First-principles data

[HSE06 hybrid DFT] tetragonal Hf2CuNi3Al2 intermetallic in P-4m2: heat of formation = -0.6 eV/atom
[DFT (PBEsol)] BaIrCl6 in R-3m: heat of formation = -1.3 eV/atom